Computed values

NbW3RuC5 (P3m1) | r²SCAN | atomic volume: 10.5 Å^3/atom
Al3AsSb2 (I-4m2), uniaxial strain ∥ [001]: +3%, transverse dimensions constant | RS-DDH | theoretical energy band gap: 1.32 eV
Sr3GeO (Imma) | OFR2 | formation energy per atom: -1.50 eV per atom
Mg4Zn2S3Se3 (P3m1) | r²SCAN (remark: without LO-TO splitting) | ω_max(Γ): 388 cm-1
AuPS2 (Pm), -1% (100) biaxial strain | r2SCAN+D3(BJ) | energy difference ΔE with respect to the unstrained lattice: 1.790 meV/atom | ⟨σ∥⟩ (tension positive): -1.324 GPa
Ti2Ge5C7 (R3m), constrained to the Ti2Si5C7 lattice | GGA-PBEsol | wavenumber of the lowest-lying optical phonon at the Brillouin zone centre (negative if imaginary): 35.34 cm-1
Ca2OTe (I-42d) | SevenNet-l3i5 (machine-learned potential) (remark: doubtful: the cell is unstable against strain in DFT) | c11: 101.7 GPa | c12: 33.78 GPa | c13: 31.67 GPa | c33: 46.77 GPa | c44: 19.48 GPa
Y2O2Se (I4/mmm) | HSE06 | theoretical energy band gap: 2.96 eV
AgLi2AsS4 (I-42m) | PET-OMAD-S (machine-learned potential) | formation energy per atom: -0.58 eV per atom
GeSi10C (P3m1), -1% biaxial strain in the (0001) plane | MACE-MPA-0 (machine-learned potential) | atomic volume: 18.8 Å^3/atom
Sn2STe (R-3m) | HSE06 | atomic volume: 28.1 Å^3/atom
GaClBrI (P21/m) | LDA | atomic volume: 31.6 Å^3/atom
LaMg2Zn2 (C2/m) | GGA-PBEsol | incompressibility: 49 GPa
rhombohedral GeTe | LDA | theoretical direct band gap: 0.522 eV
AcLaTl2S4 (P2/m) | GGA-PBEsol | vt (polycrystal): 1.831 km/s | elastic-constant Debye temperature TD: 197.9 K
BiGaF6 (R-3), +1% biaxial strain in the (11-20) plane, other dimensions held | GGA-PBEsol | energy difference ΔE with respect to the unstrained lattice: 0.537 meV/atom | ⟨σ∥⟩ (tension positive): 0.558 GPa
Ti2PtNiGe2 (P-4m2) | r²SCAN | theoretical direct band gap: 0.754 eV
CdSc3N (Pm-3m), constrained to the MgSc3N lattice | HSE06 | theoretical energy band gap: 0.00 eV
Li2TaNbO6 (Amm2), +1% (001) biaxial strain | PET-OMat-S (machine-learned potential) | energy difference ΔE with respect to the unstrained lattice: 1.266 meV/atom | ⟨σ∥⟩ (tension positive): 1.440 GPa
Al2B (P-3m1) | SevenNet-0 (machine-learned potential) | wavenumber of the lowest-lying optical phonon at the Brillouin zone centre (negative if imaginary): 69.49 cm-1
Ca2WSe5 (C2) | LDA | theoretical energy band gap: 0.38 eV
PtAu (P-3m1) | BEEF-vdW | average DOS within approximately ±0.2 eV of the Fermi level: 0.991 states/eV per atom | average Fermi velocity: 4.166 10⁵ m/s | Drude ħω_p (rms average over x, y and z): 6.176 eV | basal-plane Drude plasma energy ħω_p: 6.460 eV | unscreened plasma frequency along c: 5.565 eV | orientation-averaged ρλ product: 8.266 10⁻¹⁶ Ω m²
Fe6ZnGe (P4/mmm), -0.8% biaxial strain in the (001) plane | GGA-PBEsol (remark: without LO-TO splitting) | ω_max(Γ): 305 cm-1
YZr2N3 (I4/mmm), -1% biaxial strain in the (001) plane | WC | average DOS within approximately ±0.2 eV of the Fermi level: 0.259 states/eV per atom | energy difference ΔE with respect to the unstrained lattice: 4.402 meV/atom | ⟨σ∥⟩ (tension positive): -5.897 GPa